formula, case, method, effective number of nearest neighbors of O, mean bond length at O sites [Å]
"rock salt-type ZnO:Na,Ga (4.17% Na, 4.17% Ga, relative to all cations)", "stress-free, one quasi-random Zn44Na2Ga2O48 cell", r²SCAN+rVV10, 5.9, 2.123